compound; space group; functional; result
triclinic Ca4NiCo3Si8O24; P1, #1; r2SCAN+U; "average partial charge on calcium by Bader partitioning 1.64 e; average partial charge on nickel by Bader partitioning 1.40 e; average partial charge on cobalt by Bader partitioning 1.46 e; average partial charge on silicon by Bader partitioning 3.32 e; average partial charge on oxygen by Bader partitioning -1.62 e"
Ca2TiO4; Fddd; r2SCAN+SOC; "valence-band spin splitting 0.00 meV; valence-band spin-splitting coefficient α 0.00 eV Å; conduction band spin-splitting energy 0.00 meV; conduction band spin splitting parameter αc 0.00 eV Å"
tetragonal Sr2CuO2I2; I4/mmm, #139; HSE06; "calculated minimum direct band gap 2.36 eV; bandgap calculated with spin–orbit coupling (SOC) 2.25 eV"
monoclinic Li3La2NpS6; C2/m, #12; r2SCAN; "n-type DOS effective mass 1.3 m0; Nc at 300 K 3.9e+19 cm⁻³; energy separation to the next conduction band of the same spin 0.33 eV; valence-band hole effective mass 16 m0; density of states effective mass of holes 9.3 m0; VB effective density of states at 300 K 7.1e+20 cm⁻³"
tetragonal MgRh2Ge; P4/mmm, #123; r2SCAN; "λ_dip (reflectance) 610 nm; reflectance at the dip 48 %"
Cu3Au6Zn2; P-1; r2SCAN; ρλ along the worst axis 10.6 ×10⁻¹⁶ Ω m²
La4TiSn8; Pmm2; r2SCAN; "average partial charge on lanthanum by Bader partitioning 1.39 e; average partial charge on titanium by Bader partitioning 0.90 e; average partial charge on tin by Bader partitioning -0.81 e"
La5Fe2; C2/c; r2SCAN; "Bader volume averaged over La sites 30.3 Å³; Bader volume averaged over Fe sites 27.8 Å³"
orthorhombic Y3Ir3Al; Cmcm, #63; r2SCAN; "Bader volume averaged over Y sites 15.3 Å³; Bader volume averaged over Ir sites 29.7 Å³; Bader volume averaged over Al sites 9.3 Å³"
triclinic C26H32B2N2P2; P-1, #2; r2SCAN+rVV10; "average partial charge on carbon by Bader partitioning -0.09 e; average partial charge on hydrogen by Bader partitioning -0.06 e; average partial charge on boron by Bader partitioning 1.72 e; average partial charge on phosphorus by Bader partitioning 1.64 e; average partial charge on nitrogen by Bader partitioning -1.31 e"
PdP4; P21/c; r2SCAN; "real permittivity ε′ at 633 nm 6.2; absorptive part ε2 of the complex permittivity for 633 nm light 7.8"
rhombohedral CsAg2Sb; R-3m, #166; HSE06; calculated VBM–CBM gap 0.00 eV